Crystal	Space group	Functional	Density [g/cc]	E<sub>hull</sub> (compound itself excluded from the hull) [meV/atom]	Cohesive energy of the solid [eV per atom]
Gd(OH)<sub>2</sub>Cl·H<sub>2</sub>O	C2/m	r²SCAN+rVV10	4.07	48	4.47